First-principles data

Crystal, Symmetry, Method, Energy of mixing from Cd2Sn2As3Sb and Zn2Sn2As3Sb in the C2 structure [meV/atom]
ZnCdSn2As3Sb, "P1, No. 1", DFT (PBEsol), 4.565